Calculated properties

| crystal | symmetry | method | energy relative to the P2/m order [meV/atom] |
|---|---|---|---|
| monoclinic Ge3SiO8 | C2/m | PBE | -2.859 |